Calculations on ZnSnS2 [R3m, rhombohedral] (-0.75% biaxial strain in the (0001) plane) with LC-ωPBE yield a theoretical direct band gap of 6.312 eV.

With PBEsol+D3, we obtain for γ-cesium lead triiodide [Pnma, orthorhombic] a theoretical direct band gap of 2.521 eV.

Calculations on magnesium metasilicate (MgSiO3) [R32, rhombohedral] with evGW0@r2SCAN yield a theoretical direct band gap of 8.872 eV. Experimentally, MgSiO3 (enstatite, Pbca) has a band gap of 8.8 eV (300 K, normal-incidence specular reflectance).

Calculations on BSi2P [I-42d] (at 8 GPa) with vdW-DF3-opt1 yield a theoretical direct band gap of 0.225 eV.